First-principles data

Compound & Theory & Remark & Length of the breaking P-H bond in the transition state [Å] & Magnitude of the imaginary vibrational wavenumber at the saddle point, slab kept rigid [cm-1] & Q$_{ads}$^TS (Bader, net) [e] & ZPE difference between transition state and initial state [eV] \\
\hline
dissociation of adsorbed PH$_2$ into adsorbed PH and H on Rh(111) & rev-vdW-DF2 & the saddle is mainly another motion than the bond's breaking & 1.47 & 236 & 0.15 & -0.05 \\
the reaction PH2* → PH* + H* on Mo(110) & rev-vdW-DF2 & - & 1.69 & 326 & -0.66 & -0.04 \\